CrZn$_4$(110) surface [I4/m], t$_{film}$ = 8.4 Å by DFT-r2SCAN → N(E) within ~0.2 eV of E$_F$ 0.329 states/eV per atom, maximum spin magnetic moment on a single atom 3.624 μB
Ta$_3$Mo$_2$Fe [P4/mmm] by DFT-HSE06 → net magnetization 0.19 μB/atom
LaRhIn$_2$ [Cmcm], Co$_{Rh}$, 1 of 8 replaced by PET-OMat-S (machine-learned potential) → substitutional energy 1.30 eV
tantalum arsenide [I4$_1$md], W$_{As}$, 1 of 18 replaced by DFT-r2SCAN → calculated HOMO-LUMO gap 0.000 eV
rhombohedral bismuth ferrite [R3c], Pt$_{Fe}$, 1 of 8 replaced by TASK → net magnetic moment of the simulation cell (spin only) 4 μB, maximum spin magnetic moment on a single atom 4.130 μB
PdGeS$_3$, 2D sheet by MGGAC (remark: doubtful: this method may have relaxed the cell to another structure than the given one) → E$_{vac}$ − E$_{VBM}$ 6.78 eV
Tl$_2$Pd$_3$Se$_4$(001) surface [Fmmm], t$_{film}$ = 12.0 Å by HSEsol → calculated smallest valence-to-conduction band gap at the same k-point 1.147 eV
ScHf$_6$N$_8$ [Fm$\bar{3}$m], neutral Sc$_{Hf}$, 30-atom host supercell by DFT-HSE06 → N(E) within ~0.4 eV of E$_F$ 0.124 states/eV per atom
Ti5Se4 [I4/m], (110) surface, 6.8 Å film by DFT-HSE06 (remark: doubtful: it includes the strain energy of another functional's geometry) → E$_{surf}$ 0.51 J m-2
zinc orthovanadate [R$\bar{3}$m] by PET-OMAD-S+D3(BJ) (machine-learned potential) → elastic constant C$_{44}$ 62.95 GPa, highest Γ-point phonon frequency of the simulation cell 844.7 cm^-1, Poisson's ratio from the Hill-averaged bulk and shear moduli 0.316, aggregate compressional wave velocity V$_P$ 6.498 km s⁻¹, aggregate shear-wave velocity V$_S$ 3.370 km s⁻¹, Θ$_D$ (elastic) 508.6 K
La$_2$Ag$_2$O$_5$ [C2/m] by DFT-r2SCAN → N(E) within ~0.4 eV of E$_F$ 0.213 states/eV per atom
Cu3AgNb4O12 [P1] by DFT-HSE06 → calculated E$_g$ 1.85 eV
RuNiCu2 [R3m], (11-20) surface, 6.4 Å film by HSE03 → spin polarization P close to the Fermi level -20.32 %, maximum spin magnetic moment on a single atom 1.180 μB
Ti$_5$Co$_3$Al$_2$(110) surface [P4/mmm], t$_{film}$ = 8.1 Å by PBEsol+DMFT → long-time d-shell moment in the paramagnet (maximum over sites) 0.529 μB, largest equal-time local magnetic moment of any d shell 1.747 μB, effective mass enhancement 1.437
Sc$_3$TiIr$_4$ [P4/mmm], neutral v$_{Ir}$ (next to 6 Ir, 4 Sc and 4 Ti), 32-atom supercell, referenced to the pure elements by vdW-DF2 (remark: doubtful: it includes the strain energy of another functional's geometry) → ΔE$_f$ 1.54 eV
Mn$_4$GaAl$_5$(100) surface [C2/m], t$_{film}$ = 11.8 Å by TASK → N(E) within ~0.2 eV of E$_F$ 0.496 states/eV per atom, spin polarization P close to the Fermi level -47.85 %, maximum spin magnetic moment on a single atom 4.192 μB
tetragonal H$_6$PNO$_4$, Si$_{P}$, 1 of 4 replaced by mBEEF → net magnetic moment of the simulation cell (spin only) 0.999 μB
Ti$_2$Ir$_2$In [P4/mbm], neutral Ti$_{In}$, 30-atom host supercell by HSEsol → N(E) within ~0.4 eV of E$_F$ 0.420 states/eV per atom
Ta$_5$Nb$_3$Co [Imm2] by PET-OMat-S (machine-learned potential) → Hill-averaged shear modulus G$_H$ 42.03 GPa, VRH Young's modulus 117.3 GPa, highest Γ-point phonon frequency of the simulation cell 209.7 cm^-1, ΔH$_{mix}$ relative to Ta$_8$Co (I4/mmm) and Nb$_8$Co (I4/mmm) 1.214 meV/atom, Poisson's ratio from the Hill-averaged bulk and shear moduli 0.395, aggregate compressional wave velocity V$_P$ 4.292 km s⁻¹
Mn3Fe8Si5 [Pm-3m], neutral Si vacancy (site 3 of 3), 32-atom cell, from the pure elements by DFT-PBEsol → ΔE$_f$ 3.25 eV
RhPt$_3$Zn$_4$ [P4/mmm], Pd$_{Pt}$ (site 2 of 3), x_Pd = 8.33% by DFT-r2SCAN → cell parameter a 4.275 Å, length of lattice vector c 6.057 Å, doped-site bond distance d$_{avg}$, averaged over the 8 nearest neighbours 2.597 Å, change in cell volume per atom -0.131 %
Mg$_2$Sc$_3$Ni$_2$ [Cmmm] by PET-OMat-S (machine-learned potential) (remark: without LO-TO splitting) → maximum zone-center phonon frequency (no LO-TO splitting) 252 cm^-1
Fe$_4$Al$_3$, thin (001)-oriented layer, ~10 Å thick ({100} of the parent cubic lattice), outermost Al replaced by In by HISS → calculated E$_g$ 0.00 eV
TiRhCu(110) surface [I4mm], t$_{film}$ = 11.1 Å by vdW-DF3-opt2 (remark: doubtful: it includes the strain energy of another functional's geometry) → E$_{surf}$ 2.05 J m-2
Y$_2$Pd$_4$GaSn$_3$ [C222], Cu$_{Pd}$ (site 2 of 3), 1 of 12 replaced by DFT-PBEsol → substitutional energy 0.82 eV
ZrPdAs [P6$_3$/mmc], neutral v$_{Zr}$ (site 1 of 2), 36-atom supercell, referenced to the pure elements by rMS-RPBEl (remark: doubtful: it includes the strain energy of another functional's geometry) → ΔE$_f$ 2.53 eV
Pb6SeTe5 [Pmmm], neutral Te vacancy (site 3 of 3), 24-atom cell by DFT-HSE06 → calculated largest spacing between adjacent energy levels near the Fermi level 0.546 eV, calculated HOMO-LUMO gap 0.546 eV
zinc-blende ZnS [F-43m], Rh substituting for Zn, 12.5% Rh by DFT-PBEsol → calculated HOMO-LUMO gap 0.000 eV
AuTlBr4 [C2/m], sheet, 2 layers by DFT-r2SCAN → E$_{vac}$ − E$_{VBM}$ 6.90 eV
Ag$_4$Cu$_5$ [P$\bar{1}$] by DFT-HSE06 (remark: doubtful: it includes the strain energy of another functional's geometry) → formation energy per atom 0.08 eV atom⁻¹
Au$_2$In$_3$, thin (0001)-oriented layer, film thickness ~13 Å by GAM → work function 3.60 eV
Ca2Rh3Pt [R-3m], Ni substituting for Rh, 1 in 12 by optB88-vdW → N(E) within ~0.4 eV of E$_F$ 0.822 states/eV per atom